DFT results

lanthanum lutetium oxide [No. 194], 4 GPa / PET-MAD-S 1.6 (machine-learned potential) / enthalpy difference with respect to the R-3c structure: 35.74 meV atom⁻¹
LiNbS3 [No. 161], 16 GPa / PET-OMAD-S (machine-learned potential) / enthalpy difference with respect to the R-3c structure: -129.7 meV atom⁻¹
scandium(III) oxide [No. 148], 4 GPa / DFT-LDA (remark: doubtful: it includes the strain energy of another functional's geometry) / enthalpy difference with respect to the R-3c structure: 73.29 meV atom⁻¹
yttrium(III) oxide [No. 12], 2 GPa / GGA-PBEsol / enthalpy difference with respect to the R-3c structure: -15.14 meV atom⁻¹